Calculated properties

tin in nickel at 700 K | r²SCAN | intergranular segregation free energy -0.731 eV | E_seg,min -1.01 eV | solute-induced volume change ΔV per solute atom 8.63 Å³
Fm-3m Au(111) on P21/c ZnAs2(100) | r2SCAN+rVV10 | shortest distance across the interface 2.47 Å | interfacial dipole energy 0.919 eV
cubic RbCl(110)/trigonal CaZn2P2(10-11) interface | r2SCAN+rVV10 | interfacial work of separation 0.412 J/m2 | shortest distance across the interface 2.52 Å | interfacial dipole energy -1.32 eV
P63/mmc ZrNi3(10-10) on Fm-3m TaN(100) | r2SCAN+rVV10 | interfacial work of separation 3.23 J/m2 | shortest distance across the interface 1.97 Å | Φ(film) − Φ(substrate) 1.73 eV
hexagonal Ti2AlN(0001)/cubic AlP(110) interface, fit 2 | r2SCAN+rVV10 | shortest distance across the interface 2.40 Å | interfacial dipole energy 0.436 eV
cubic ZrRh3(110) contact on rhombohedral BiAlO3(11-20) | r2SCAN+rVV10 with HSE06 band edges (remark: this method failed a lab check: a barrier's change between two metals on one substrate) | Schottky barrier Φn 1.08 eV | Schottky barrier Φp 2.60 eV
R-3m Ti5Al2C3(0001) on Fm-3m Cu(110), fit 4 | r2SCAN+rVV10 | interfacial work of separation 4.00 J/m2 | shortest distance across the interface 2.49 Å | Φ(film) − Φ(substrate) 0.313 eV
hexagonal BN(0001)/rhombohedral ZnPtF6(12-32) interface | r2SCAN+rVV10 | interfacial work of separation 0.232 J/m2 | shortest distance across the interface 2.55 Å | interfacial dipole energy -0.760 eV
rhombohedral ZrCl2(0001)/hexagonal WSe2(0001) interface | r2SCAN+rVV10 | interfacial work of separation 0.313 J/m2 | shortest distance across the interface 3.71 Å | interfacial dipole energy -0.136 eV
In0.6875Al0.1875Ga0.125As–InAs1−xPx (x = 0.75) heterointerface grown on InP(001) | HSE06 + SOC | band offset CBM(second layer) − CBM(first layer) 0.0783 eV | band offset VBM(first layer) − VBM(second layer) 0.221 eV | calculated band gap of the first layer 0.794 eV | calculated band gap of the second layer 1.09 eV
V(100)/1L-SnS2 | r2SCAN+rVV10 (remark: the sheet didn't stay whole) | unrelaxed W_sep 9.13 J/m2 | interface distance d 1.12 Å | work function Φ of the contact 3.88 eV | ΔE_vac on adding the sheet 1.88 eV
rhombohedral MoB2(10-11) contact on cubic Lu2O3(100) | r2SCAN+rVV10 with HSE06 band edges (remark: this method failed a lab check: a barrier's change between two metals on one substrate) | Schottky barrier Φn 1.97 eV | Schottky barrier Φp 3.75 eV